Simulation summary

CsCaWReO8 (P2/c); r2SCAN meta-GGA; density ρ: 5.72 g/cc; energy above the convex hull of competing phases: 50 meV atom⁻¹; cohesive energy Ec: 5.83 eV/atom
TlBi2 (P6/mmm); r2SCAN+rVV10; density ρ: 11.03 g/cc; energy above the convex hull of competing phases: 18 meV atom⁻¹; cohesive energy Ec: 2.48 eV/atom; electronic density of states at the Fermi level N(EF): 0.46 per eV per atom
hexagonal N5TaTi4 (P6_3/mmc, hexagonal); r2SCAN meta-GGA; density ρ: 7.57 g/cc; energy above the convex hull of competing phases: 11 meV atom⁻¹; cohesive energy Ec: 6.88 eV/atom; electronic density of states at the Fermi level N(EF): 0.36 per eV per atom
hexagonal AlDyGa (P6_3/mmc, hexagonal); r2SCAN meta-GGA; density ρ: 7.04 g/cc; energy above the convex hull of competing phases: 25 meV atom⁻¹; electronic density of states at the Fermi level N(EF): 0.35 per eV per atom
tetragonal Cu4S3Tl (P4/mmm, tetragonal); r2SCAN meta-GGA; density ρ: 6.58 g/cc; energy above the convex hull of competing phases: 6 meV atom⁻¹; cohesive energy Ec: 3.62 eV/atom; electronic density of states at the Fermi level N(EF): 0.45 per eV per atom
Sr2EuMgSi2O8 (P2/c); r2SCAN meta-GGA; density ρ: 4.98 g/cc; energy above the convex hull of competing phases: 0 meV atom⁻¹; cohesive energy Ec: 6.06 eV/atom
hexagonal Nb3S4 (P6_3/m, hexagonal); r2SCAN meta-GGA; density ρ: 4.95 g/cc; energy above the convex hull of competing phases: -21 meV atom⁻¹; cohesive energy Ec: 5.75 eV/atom; electronic density of states at the Fermi level N(EF): 0.48 per eV per atom
monoclinic Ba4Bi5Pb (C2/m, monoclinic); r2SCAN+rVV10; density ρ: 7.78 g/cc; energy above the convex hull of competing phases: 9 meV atom⁻¹; cohesive energy Ec: 3.39 eV/atom; electronic density of states at the Fermi level N(EF): 0.48 per eV per atom
orthorhombic MnO4Ti (Pmc2_1, orthorhombic); r2SCAN+U; density ρ: 4.29 g/cc; energy above the convex hull of competing phases: 46 meV atom⁻¹
SrLu3AlSiO9 (P21/c); r2SCAN meta-GGA; density ρ: 6.70 g/cc; energy above the convex hull of competing phases: 41 meV atom⁻¹; cohesive energy Ec: 6.78 eV/atom
rhombohedral C3Hf2Zr6 (R-3m, rhombohedral); r2SCAN meta-GGA; density ρ: 7.95 g/cc; energy above the convex hull of competing phases: 34 meV atom⁻¹; cohesive energy Ec: 6.93 eV/atom; electronic density of states at the Fermi level N(EF): 0.49 per eV per atom
orthorhombic Ag3BrRu4STe8 (Pmn2_1, orthorhombic); r2SCAN+rVV10; density ρ: 8.09 g/cc; energy above the convex hull of competing phases: 88 meV atom⁻¹; cohesive energy Ec: 3.88 eV/atom; electronic density of states at the Fermi level N(EF): 0.10 per eV per atom
LiVSe2 (P63/mmc); r2SCAN meta-GGA; density ρ: 5.01 g/cc; energy above the convex hull of competing phases: 58 meV atom⁻¹; cohesive energy Ec: 3.94 eV/atom
Zr2Al4C5 (R-3m); vdW-DF-cx; density ρ: 4.41 g/cc; energy above the convex hull of competing phases: 33 meV atom⁻¹; electronic density of states at the Fermi level N(EF): 0.19 per eV per atom
orthorhombic ordered Ga0.5Al0.5N (Pna2_1, orthorhombic); r2SCAN meta-GGA; density ρ: 4.76 g/cc; energy above the convex hull of competing phases: 2 meV atom⁻¹; cohesive energy Ec: 5.14 eV/atom
orthorhombic InLiTe4Zn2 (Cmcm, orthorhombic); r2SCAN meta-GGA; density ρ: 4.89 g/cc; energy above the convex hull of competing phases: 57 meV atom⁻¹; cohesive energy Ec: 2.62 eV/atom